Q: What does harmonic transition-state theory on r2SCAN+rVV10//rev-vdW-DF2 give for CH3NH* → CH2NH* + H* on the Si-terminated tetragonal WSi2(112) surface (remark: the same calculation in rev-vdW-DF2 missed its lab check on barriers)?
A: The log10 kf(200 °C) in s⁻¹ is -0.5, the log10 kf(300 °C) in s⁻¹ is 1.6, the log10 kf(400 °C) in s⁻¹ is 3.1 and the log10(k_rev/s⁻¹) at 300 °C, per site at unit coverages is 3.3.

Q: What does ωB97M-V//ωB97X-D3(BJ) give for the gas-phase dissociation SnCl4(PH3)⁺ (in loosely held pieces) → SnCl3(PH3)⁺ + Cl (remark: not checked against measurements; DFT may falsely share the charge between the ion's pieces)?
A: The dissociation energy D_0 is 1.19 eV.

Task: estimate the RPBE-D3//r2SCAN+rVV10 result for 1,3-dimethylimidazol-2-ylidene adsorbed on amorphous SiO2 with 2.1 OSiMe3 and 2.1 OH per nm² (coverage 0.69 per nm², reacted: C5H9N2 (with H from the surface, unbound)) (remark: not checked against measurements; one small patch, and a learned potential made the glass; the surface is metastable, as it has a lower form; other products may be lower).
Answer: adsorption energy of the reacted state relative to the gas-phase molecule (negative if exothermic) -1.55 eV

Task: estimate the DFT-r2SCAN result for an O vacancy (charge +1; the missing O was bonded to 2 In and 1 Ga; nearest metals In at 2.0 Å, In at 2.1 Å, Ga at 2.8 Å, Zn at 3.7 Å and Ga at 3.8 Å) in amorphous mixed oxide of indium, gallium and zinc in the atomic proportions 2:1:1 (remark: not checked against measurements; a learned potential made the glass; this form is never the stable one in HSE06).
Answer: standard deviation of the complete electron paramagnetic resonance line shape from hyperfine coupling to indium, gallium and hydrogen nuclei 417.6 mT, rms width of the whole ESR spectrum from In, Ga and H hyperfine coupling with the dominant nucleus omitted 54.8 mT and spin-density participation ratio normalised to a cell of about 170 atoms 0.035